DFT results

AM05 gives Y2Ga3ScN6 (C2) (remark: doubtful: it includes the strain energy of another functional's geometry) an E_mix (ref. Y5ScN6 and Ga5ScN6, both C2/m) of 87.60 meV atom⁻¹.